Computed values

Q: What does r2SCAN+rVV10 give for monoclinic UK2RbS4 (space group P2/m, monoclinic)?
A: The U–S nearest-neighbor distance is 2.51 Å, the K–S nearest-neighbor distance is 3.05 Å and the Rb–S nearest-neighbor distance is 3.17 Å.

Q: What does r2SCAN+U give for tetragonal Fe2Ca3O6 (space group I4/mmm, tetragonal)?
A: The separation of the two highest valence bands in the VBM spin channel is 0.00 eV.

Task: estimate the DFT-r2SCAN result for hexagonal Ga3CoSc3Ge2 (space group P-62m, hexagonal).
Answer: E_form -0.70 eV/atom

Task: estimate the DFT-r2SCAN result for tetragonal InAu3La2Ge4 (space group P-4m2, tetragonal).
Answer: ε″ (interband, 3 eV) 15 and ε″ (interband, 5 eV) 6.4